PET-OMat-S (machine-learned potential) predicts that beta-silicon nitride (-1.2% uniaxial strain along [1-100]) has an energy relative to the unstrained cell of 1.560 meV/atom and a uniaxial stress, positive in tension of -3.815 GPa. EAM (force field) gives cubic CuMg [#221] a volume of 17.2 Å³ per atom. PET-OMAD-S (machine-learned potential) gives wurtzite gallium phosphide [#186] (+1.5% biaxial strain in the (0001) plane) an energy relative to the unstrained cell of 4.936 meV/atom and a mean in-plane stress, positive in tension of 2.572 GPa. PBE predicts that 6H-SiC [P63mc] (+1% uniaxial strain along [11-20]) has a mean transverse strain of -0.143 %.